Computed values

HSE06@PBE gives Cd2SSe (P3m1) a calculated bandgap energy of 1.5 eV.
DFT-PBE gives TiZrCaSrO6 (P4_2/m) a calculated bandgap energy of 2.8 eV.
DFT-PBE predicts that NaZnAs (P4/nmm) (+2.25% biaxial strain in the (001) plane, other dimensions held) has a calculated bandgap energy of 0.3 eV.
HSE06@PBE predicts that Ga3InB4O12 (R32) (biaxially strained by -2.4% in the (0001) plane) has a calculated bandgap energy of 4.3 eV.